Computed values

[SG4] TaW4 in I4/m: ΔE_f = -0.08 eV per atom
[LDA] AgHg2InSe2S2 in Fmm2: ΔE_f = -0.34 eV per atom
[LDA] ScAl2N3 in Imm2 (remark: doubtful: it includes the strain energy of another functional's geometry): ΔE_f = -1.68 eV per atom
[LDA] Al4NP3 in Amm2 (remark: doubtful: it includes the strain energy of another functional's geometry): ΔE_f = -0.71 eV per atom
[HSE06] ordered Sc₂CS₀.₅Se₀.₅ in P6̄m2, No. 187: ΔE_f = -1.46 eV per atom
[HSE06] BaSrCaFeSe6 in F-43m: ΔE_f = -1.07 eV per atom
[GAM] La₂Ge₂Te in R3̄m, No. 166: ΔE_f = -0.77 eV per atom
[MACE-MPA-0 (machine-learned potential)] TiVGaAl in Pmmm, No. 47: ΔE_f = -0.34 eV per atom
[r²SCAN] ordered ScTe₀.₅Se₁.₅ in P4̄m2, No. 115 (remark: doubtful: it includes the strain energy of another functional's geometry): ΔE_f = -1.30 eV per atom
[r²SCAN] LaPdSb in F4̄3m, No. 216: ΔE_f = -1.26 eV per atom
[WC] NaRhBr₆ in R3̄, No. 148: ΔE_f = -0.77 eV per atom
[LAK] CsAgTe in P63/mmc: ΔE_f = -0.81 eV per atom
[PBEsol] ordered AlP₀.₂₅As₀.₅Sb₀.₂₅ in P4̄2m, No. 111: ΔE_f = -0.35 eV per atom
[PET-MAD-S 1.6 (machine-learned potential)] Mg₂AsCl in P4/mmm, No. 123: ΔE_f = -1.11 eV per atom
[PET-OMAD-S (machine-learned potential)] ordered Ga₀.₅Al₀.₅P₀.₅Sb₀.₅ in Pmc2₁, No. 26: ΔE_f = -0.25 eV per atom
[r²SCAN] ordered K₀.₅Na₀.₅TlO in Cm, No. 8: ΔE_f = -1.07 eV per atom
[SCAN+rVV10] FeS in P63/mmc: ΔE_f = -0.32 eV per atom [observed: FeS (troilite, P-62c): formation enthalpy -100 kJ/mol (298.15 K)]
[r²SCAN] BiInO₃ in R3c, No. 161: ΔE_f = -1.54 eV per atom
[r2SCAN+D3(BJ)] BiSb₃Se₄Te₂ in Pm, No. 6: ΔE_f = -0.23 eV per atom
[HSE06] La₂Ru₃Pt in R3̄m, No. 166: ΔE_f = -0.48 eV per atom
[PET-MAD-S 1.6+D3(BJ) (machine-learned potential)] Bi₂Te₃ in R3m, No. 160: ΔE_f = -0.29 eV per atom [observed: Bi2Te3 (R-3m): formation enthalpy -77.4 kJ/mol (298 K)]
[PBEsol] Co₃Rh in Pm3̄m, No. 221: ΔE_f = 0.07 eV per atom
[PET-OMat-S (machine-learned potential)] Zn₂SnSe₂S₂ in C2, No. 5: ΔE_f = -0.57 eV per atom
[HSE06] PbGe5 in Imm2: ΔE_f = 0.12 eV per atom
[OFR2] WIr in P4/mmm: ΔE_f = -0.29 eV per atom
[LDA] LiHfRhPb in F-43m: ΔE_f = -0.55 eV per atom
[MACE-MPA-0 (machine-learned potential)] Ba₂Sb₂O₂Te₃ in C2/m, No. 12: ΔE_f = -1.45 eV per atom
[HSE06] KSrAs in F-43m (remark: doubtful: it includes the strain energy of another functional's geometry): ΔE_f = -0.84 eV per atom
[PBEsol] Nb₃VAu₄Al₄ in C2/m, No. 12: ΔE_f = -0.30 eV per atom
[LDA] Sc₄InGeC₂ in P6̄m2, No. 187 (remark: doubtful: it includes the strain energy of another functional's geometry): ΔE_f = -0.65 eV per atom
[PBEsol] CuInSiSe4 in I-4: ΔE_f = -0.41 eV per atom
[LDA] CoAg₅ in P4/mmm, No. 123 (remark: doubtful: it includes the strain energy of another functional's geometry): ΔE_f = 0.23 eV per atom